First-principles data

formula  space group  method  V_zz(O) [×10²¹ V/m²]  EFG asymmetry (O)  unsigned quadrupole coupling constant (QCC) of O [MHz]  max. NQR freq. (O) [MHz]  V_zz(N) [×10²¹ V/m²]  EFG asymmetry (N)
C15H13NO  No. 9  r2SCAN+rVV10  -14.6  0.32  9.06  2.66  -7.24  0.29